Calculated properties

| compound | symmetry | system | functional | density of states within about 0.4 eV of the Fermi level [states/eV per atom] | spin polarisation near the Fermi level [%] | net spin moment of the cell [μB] | largest spin moment on one atom [μB] |
|---|---|---|---|---|---|---|---|
| MnFeBr4 | R-3m | Se substituting for Br (next to 3 Mn), 1 in 16 | LDA | 0.723 | -53.57 | 35.04 | 4.328 |